PBEsol predicts that InGaSbAs (P4/nmm) (remark: doubtful) has a density of states within about 0.2 eV of the Fermi energy of 0.356 states/eV per atom.
LDA gives Zr2CrN (R-3m) a density of states within about 0.2 eV of the Fermi energy of 1.151 states/eV per atom, a mean Fermi speed of 2.268 10⁵ m/s, an electron spin polarization in an energy window around EF of -14.29 % and a highest spin magnetic moment among all atomic sites of 2.577 μ_B.